First-principles data

Within SG4, In substituting for Ag in Ti3AgCu4 (Pmm2) (1 in 4) is found to have a near-Fermi-level density of states (DOS, window half-width ≈ 0.4 eV) of 0.835 states/eV per atom.
The point defect V_Cu⁰ (12-fold site) in rhombohedral Ag7Cu3 (R-3m) (supercell size: 40 atoms) was studied in DFT-r2SCAN, where its near-Fermi-level density of states (DOS, window half-width ≈ 0.4 eV) equals 0.272 states/eV per atom.
Within HISS, a neutral Ti-on-Mg antisite in Mg2TiSn (P4/mmm) (32-atom cell) is found to have a near-Fermi-level density of states (DOS, window half-width ≈ 0.4 eV) of 0.386 states/eV per atom.
Within HSE12s, YTiVIr2 (F222) is found to have a near-Fermi-level density of states (DOS, window half-width ≈ 0.4 eV) of 0.552 states/eV per atom.
monoclinic Sn3Ge3Si2 (Pm) was studied in DFT (LDA), where its near-Fermi-level density of states (DOS, window half-width ≈ 0.4 eV) equals 0.083 states/eV per atom.
TiV5CrMo (Immm) was studied in DFT-PBEsol, where its near-Fermi-level density of states (DOS, window half-width ≈ 0.4 eV) equals 1.437 states/eV per atom and its excess enthalpy over a mechanical mixture of I4/mmm TiV5Mo2 and I4/mmm TiV5Cr2 equals 7.211 meV per atom.
Ge substituting for Al (site 2 of 8) in Zr3NbAl12 (P4mm) (1 in 24) was studied in DFT-HSE06, where its near-Fermi-level density of states (DOS, window half-width ≈ 0.4 eV) equals 0.260 states/eV per atom.
Within vdW-DF2, C54 titanium digermanide is found to have a near-Fermi-level density of states (DOS, window half-width ≈ 0.4 eV) of 0.399 states/eV per atom.
RuPd3Si4 (Pm) was studied in DFT-PBEsol, where its near-Fermi-level density of states (DOS, window half-width ≈ 0.4 eV) equals 0.279 states/eV per atom.
The point defect Ru_Ir in rhombohedral CaIr2RhAl4 (R-3m) (25% Ru substitution) was studied in DFT-r2SCAN, where its near-Fermi-level density of states (DOS, window half-width ≈ 0.4 eV) equals 0.243 states/eV per atom.
The point defect Ti_Pd⁰ (site 1 of 4) in tetragonal Mg2TiPd9 (P4/mmm) (supercell size: 48 atoms) was studied in DFT-r2SCAN, where its near-Fermi-level density of states (DOS, window half-width ≈ 0.4 eV) equals 0.684 states/eV per atom.
tetragonal Hf2NbAl (P4/mmm) was studied in DFT-HSE06, where its near-Fermi-level density of states (DOS, window half-width ≈ 0.4 eV) equals 0.832 states/eV per atom.
trigonal BaRu2O6 (P-31m) was studied in DFT-r2SCAN (remark: doubtful: the average over energy may be far from the value at the Fermi level itself, and can even change the other way), where its near-Fermi-level density of states (DOS, window half-width ≈ 0.4 eV) equals 0.570 states/eV per atom.
Within DFT-PBEsol, the point defect Li_Pd in cubic CaYRhPd (F-43m) (1/8 substitution) is found to have a near-Fermi-level density of states (DOS, window half-width ≈ 0.4 eV) of 0.454 states/eV per atom.
Within DFT-PBEsol, the point defect Ba_Sr in orthorhombic Sr2Pt4AlSi3 (C222) (1/6 substitution) is found to have a near-Fermi-level density of states (DOS, window half-width ≈ 0.4 eV) of 0.548 states/eV per atom.
Within DFT-PBEsol, the point defect I_Te in hexagonal palladium monotelluride (1/16 substitution) is found to have a near-Fermi-level density of states (DOS, window half-width ≈ 0.4 eV) of 0.511 states/eV per atom.
orthorhombic CaCu3O4 (Cmmm) was studied in DFT-PBEsol (remark: doubtful: the moment doesn't fit the electron count, so bands are partly filled on this k-mesh), where its near-Fermi-level density of states (DOS, window half-width ≈ 0.4 eV) equals 0.354 states/eV per atom, its electron spin polarization in an energy window around EF equals 3.15 % and its largest local spin magnetic moment μ_spin equals 0.150 μ_B.
Within SOGGA, the point defect N_C in orthorhombic SnSi3CGe3 (Pmm2) (1/4 substitution) is found to have a near-Fermi-level density of states (DOS, window half-width ≈ 0.4 eV) of 0.175 states/eV per atom.
rhombohedral Hf2AsP (R3m) was studied in optB86b-vdW, where its near-Fermi-level density of states (DOS, window half-width ≈ 0.4 eV) equals 0.201 states/eV per atom.
Within DFT-PBEsol, the point defect Ni_Pd in tetragonal Ca3PdAg2 (P4/mmm) (1/4 substitution) is found to have a near-Fermi-level density of states (DOS, window half-width ≈ 0.4 eV) of 0.574 states/eV per atom.
Within DFT-HSE06, orthorhombic Ca2TiPt3Si4 (C222) is found to have a near-Fermi-level density of states (DOS, window half-width ≈ 0.4 eV) of 0.368 states/eV per atom.
Within HSE03, ZrTa3Nb4 (P4/mmm) is found to have a near-Fermi-level density of states (DOS, window half-width ≈ 0.4 eV) of 1.324 states/eV per atom.
The point defect Ag_Pd in L12 TiPd3 (1/24 substitution) was studied in r2SCAN+rVV10 (remark: doubtful), where its near-Fermi-level density of states (DOS, window half-width ≈ 0.4 eV) equals 1.010 states/eV per atom.
The point defect Pt_Pd⁰ in rhombohedral Sc4RhPt2Pd (R-3m) (supercell size: 32 atoms) was studied in DFT-HSE06, where its near-Fermi-level density of states (DOS, window half-width ≈ 0.4 eV) equals 0.452 states/eV per atom.